potassium thiotellurite (K$_{2}$TeS$_{3}$) (space group P2$_{1}$/c) was studied in r2SCAN+rVV10, where its mean sound velocity (Debye average) equals 1.96 km s⁻¹, its maximum speed of sound in any direction equals 3.72 km s⁻¹, its slowest speed of sound in any crystal direction equals 1.40 km s⁻¹, its acoustic impedance Z (polycrystal) equals 8.6 MRayl and its minimum lattice thermal conductivity at 300 K (Cahill model) equals 0.37 W/(m K).
Within r2SCAN+rVV10, pyrochlore Hg$_{2}$Ru$_{2}$O$_{7}$ is found to have a mean sound velocity (Debye average) of 3.42 km s⁻¹, a maximum speed of sound in any direction of 5.92 km s⁻¹, a slowest speed of sound in any crystal direction of 2.80 km s⁻¹, an acoustic impedance Z (polycrystal) of 51.9 MRayl and a minimum lattice thermal conductivity at 300 K (Cahill model) of 1.09 W/(m K).
Within r2SCAN+rVV10, HgInGaS$_{4}$ (space group I-4) is found to have a mean sound velocity (Debye average) of 2.06 km s⁻¹, a maximum speed of sound in any direction of 3.88 km s⁻¹, a slowest speed of sound in any crystal direction of 1.34 km s⁻¹, an acoustic impedance Z (polycrystal) of 17.9 MRayl and a minimum lattice thermal conductivity at 300 K (Cahill model) of 0.47 W/(m K).
yttrium lithium fluoride (LiYF$_{4}$) (space group I4$_{1}$/a) was studied in r²SCAN, where its mean sound velocity (Debye average) equals 3.23 km s⁻¹, its maximum speed of sound in any direction equals 6.54 km s⁻¹, its slowest speed of sound in any crystal direction equals 1.93 km s⁻¹, its acoustic impedance Z (polycrystal) equals 23.0 MRayl and its minimum lattice thermal conductivity at 300 K (Cahill model) equals 1.06 W/(m K).
Within r2SCAN+rVV10, Sc$_{3}$Sb$_{2}$Se (space group Immm) (remark: metallic, and in good metals electrons carry most of the heat) is found to have a mean sound velocity (Debye average) of 3.25 km s⁻¹, a maximum speed of sound in any direction of 5.79 km s⁻¹, a slowest speed of sound in any crystal direction of 2.47 km s⁻¹, an acoustic impedance Z (polycrystal) of 27.5 MRayl and a minimum lattice thermal conductivity at 300 K (Cahill model) of 0.69 W/(m K).
Within r2SCAN+U, Ba7La16Cu4CoPt4O40 (space group P1) is found to have a mean sound velocity (Debye average) of 2.89 km s⁻¹, a maximum speed of sound in any direction of 5.49 km s⁻¹, a slowest speed of sound in any crystal direction of 2.13 km s⁻¹, an acoustic impedance Z (polycrystal) of 36.4 MRayl and a minimum lattice thermal conductivity at 300 K (Cahill model) of 0.82 W/(m K).